[WC] TaSiGe₂ (space group P4̄m2): density of states within about 0.4 eV of the Fermi energy = 0.730 states/eV per atom
[DFT (PBEsol)] B20 NiSi (space group P213), Mg substituting for Si, 1 in 16: substitutional energy = -0.54 eV
[vdW-DF-C09] BaOsFeO₆(112̄0) slab (space group P312), d_slab = 10.2 Å (remark: doubtful): ionization potential (IP) = 5.12 eV
[DFT (PBEsol)] Ti₂NbSn (space group Fm3̄m), arsenic substituting for tin (As_Sn), 1 out of 8: density of states within about 0.4 eV of the Fermi energy = 0.739 states/eV per atom
[r2SCAN+SOC] PtPdSe₄ (space group C2/m), 2D sheet, thickness of 2 layers: vacuum work function = 5.10 eV
[hybrid DFT (HSE06)] Tl2CdTiO4 (space group I-4): lattice parameter along the a axis = 5.719 angstrom, c-axis length = 9.174 angstrom, crystal density = 7.007 g/cm3, average nearest-neighbor distance = 2.101 angstrom, average nearest-neighbor distance around Tl (CN = 4) = 2.763 angstrom
[DFT (PBEsol)] BaSr5O6 (space group C2/m) (remark: doubtful): harmonic average of the effective mass of holes over crystal directions = 1.086 m₀
[DFT (PBEsol)] double perovskite Sr2AlTaO6 (space group Fm-3m), Pt substituting for Ta, 1 in 4: cell spin magnetic moment = 0.999 μ_B, maximum local spin moment = 0.352 μ_B
[DFT-LDA] Hf₅Se₆Te₄ (space group Cm), 2D sheet, layer number N = 1: vacuum work function = 5.18 eV
[PET-OMat-S (machine-learned potential)] BaRuIrGe₂(100) slab (space group I4̄m2), d_slab = 8.5 Å: E_surf = 1.16 J m-2
[DSH] Mg₃In₂Ge₃N₈ (space group P4̄): calculated widest gap in the density of states around E_F = 3.115 eV, calculated HOMO-LUMO energy gap ΔE_HL = 3.115 eV
[HISS] AuGaS₂(010) slab (space group Cc), d_slab = 8.4 Å: calculated smallest valence-to-conduction band gap at the same k-point = 3.107 eV